DFT results

| Compound | Case | Theory | Remark | Thermodynamic threshold (T = 0 K) [eV] |
|---|---|---|---|---|
| gas-phase dissociative ionization e⁻ + GaBr3(NCMe) → GaBr2(NCMe)⁺ + Br + 2 e⁻ | NCMe: acetonitrile | PBE0-D3(BJ)//ωB97X-D3(BJ) | not checked against measurements | 9.94 |
| the gas-phase dissociative ionization e⁻ + LaCl2(OMe) → LaCl(OMe)⁺ + Cl + 2 e⁻ | - | r²SCAN-D4//ωB97X-D3(BJ) | not checked against measurements | 10.57 |
| gas-phase dissociative ionization e⁻ + SbPhCl2 → SbCl2 + Ph⁺ + 2 e⁻ | - | B2GP-PLYP-D3(BJ)//ωB97X-D3(BJ) | not checked against measurements | 11.17 |
| gas-phase dissociative electron attachment e⁻ + TiF4(py) → TiF3(py)⁻ + F | py: pyridine | PBE0-D3(BJ)//ωB97X-D3(BJ) | not checked against measurements; a ground state's spin is unsure | 4.11 |
| ionizing electron–Fe(CO)3 collision producing Fe(CO)2 + CO⁺ + 2e in the gas phase | - | r²SCAN-D4//ωB97X-D3(BJ) | not checked against measurements | 16.02 |
| appearance of F⁺ from gaseous CFCl under electron impact (co-products: CCl + 2 e⁻) | - | r²SCAN-D4//ωB97X-D3(BJ) | - | 22.46 |
| the gas-phase ion-pair formation e⁻ + ReO(OMe) → ReO⁻ + OCH3⁺ (rearranged) + e⁻ | - | PBE0-D3(BJ)//ωB97X-D3(BJ) | not checked against measurements | 10.36 |
| gas-phase dissociative ionization e⁻ + Zn(CH2tBu)Cl → ZnCl⁺ + CH2tBu + 2 e⁻ | - | PBE0-D3(BJ)//ωB97X-D3(BJ) | not checked against measurements | 11.95 |
| Rh(O2CH)(g) + e⁻ → Rh(g) + O2CH⁻(g) | - | PBE0-D3(BJ)//ωB97X-D3(BJ) | not checked against measurements; a ground state's spin is unsure; an atom's spin-orbit lowering may be too small | 0.18 |
| the gas-phase dissociative electron attachment e⁻ + GaMe(OiPr) → Ga(OiPr) + CH3⁻ | - | r²SCAN-D4//ωB97X-D3(BJ) | not checked against measurements | 1.04 |
| gas-phase dissociative electron attachment e⁻ + Zn(MeCp) → Zn + MeCp⁻ | - | B2GP-PLYP-D3(BJ)//ωB97X-D3(BJ) | not checked against measurements | -1.03 |
| the gas-phase dissociative electron attachment e⁻ + ZnH(CF3) → Zn(CF3) + H⁻ | - | PBE0-D3(BJ)//ωB97X-D3(BJ) | not checked against measurements | 2.60 |
| gas-phase dissociative ionization e⁻ + MoCl5(NHtBu) → MoCl5⁺ + NHtBu + 2 e⁻ | - | r²SCAN-D4//ωB97X-D3(BJ) | not checked against measurements; the neutral has a lower form | 10.38 |
| gas-phase dissociative ionization e⁻ + SnMe3(acac) → SnMe3⁺ + acac + 2 e⁻ | acac: acetylacetonato | B2GP-PLYP-D3(BJ)//ωB97X-D3(BJ) | not checked against measurements | 9.67 |
| gas-phase dissociative ionization e⁻ + AlH3(OMe2) → AlH3 + Me2O⁺ + 2 e⁻ | - | r²SCAN-D4//ωB97X-D3(BJ) | not checked against measurements | 10.46 |
| the gas-phase dissociative electron attachment e⁻ + PbOCl2 → PbOCl + Cl⁻ | - | r²SCAN-D4//ωB97X-D3(BJ) | not checked against measurements | -1.89 |